Simulation summary

According to rev-vdW-DF2, C(N)^{0} in Nb3CN2 [P-6m2, hexagonal] (24-atom supercell, referenced to the pure elements) (remark: doubtful: it includes the strain energy of another functional's geometry) has a formation energy E_f of 2.40 eV.
At the GGA-PBE level, a neutral S vacancy (site 5 of 6) in a sheet of PdTaNbS6 (27-atom cell, from the pure elements) shows a formation energy E_f of 1.39 eV.
According to SCAN, a neutral Ti interstitial in TiSb2 [I4/mcm] (24-atom cell, Ti-rich) (remark: doubtful: it includes the strain energy of another functional's geometry) has a formation energy E_f of 2.60 eV.
At the GGA-PBEsol level, Vac(Sn)^{0} (site 3 of 4) in Sn4GeSeTe4 [Cm, monoclinic] (30-atom supercell, referenced to the pure elements) shows a formation energy E_f of 0.83 eV.
At the r²SCAN level, Va(Mo)^{0} (13-fold site) in V2Mo8Ge3Si3 [C2, monoclinic] (32-atom supercell, referenced to the pure elements) shows a formation energy E_f of 1.64 eV.
According to LAK, a neutral Te vacancy in Al4TeSe2S [P3m1] (32-atom cell, from the pure elements) (remark: doubtful: it includes the strain energy of another functional's geometry) has a formation energy E_f of 1.56 eV.
At the PBE+D3(BJ) level, H(i)^{0} in NbWMo2S8 [P1, triclinic] (24-atom supercell, referenced to the pure elements) shows a formation energy E_f of -0.23 eV.
At the PET-OMat-S (machine-learned potential) level, H(i)^{0} in löllingite (FeAs2) (As-rich limit, 24-atom supercell) shows a formation energy E_f of 0.53 eV.
At the PET-MAD-S 1.6 (machine-learned potential) level, a neutral Li vacancy in LiAg3O2 [Ibam] (24-atom cell, from the pure elements) shows a formation energy E_f of 3.59 eV.
At the DFT-LDA level, a neutral Sb-on-Te antisite (site 5 of 6) in BiSbTe2 [P3m1] (36-atom cell, from the pure elements) (remark: doubtful) shows a formation energy E_f of 0.80 eV.
According to MACE-MPA-0+D3(BJ) (machine-learned potential), a neutral Cd vacancy in spinel CdGa2O4 [Fd-3m] (28-atom cell, from the pure elements) has a formation energy E_f of 5.15 eV.
At the r²SCAN level, Vac(N)^{0} (site 2 of 2) in ZrTiN2O [Cc, monoclinic] (30-atom supercell, referenced to the pure elements) (remark: doubtful: it includes the strain energy of another functional's geometry) shows a formation energy E_f of 3.33 eV.